hybrid DFT (HSE06) predicts that MoSc$_3$N$_4$ [P-1] has a magnetic moment of 0.00 μ_B/atom.
r²SCAN+U predicts that PtCu$_2$Y$_2$Sr$_2$BaO$_{10}$ [Cm] (remark: without scattering by spins) has a lattice thermal conductivity along the a axis at room temperature from the Boltzmann transport equation with r2SCAN+U of 1.97 W/(m·K), a b-axis κ$_L$ at room temperature from the phonon BTE with r2SCAN+U of 2.58 W/(m·K), a κ$_L$ along c at room temperature (r2SCAN+U, phonon BTE) of 2.47 W/(m·K), a phonon thermal conductivity κ$_{ph}$ in the direction where it is highest, from the Boltzmann equation with r2SCAN+U at room temperature of 2.58 W/(m·K) and an average lattice thermal conductivity of the isotopically pure crystal at room temperature (BTE, r2SCAN+U) of 2.29 W/(m·K).